| Crystal | Symmetry | Theory | Reflectivity at 450 nm [%] | Reflectivity at 550 nm [%] | Reflectivity at 633 nm [%] | Reflectivity at 650 nm [%] |
|---|---|---|---|---|---|---|
| YSc₂Cu₄Si₄ | Immm, no. 71 | r2SCAN meta-GGA | 50 | 51 | 50 | 50 |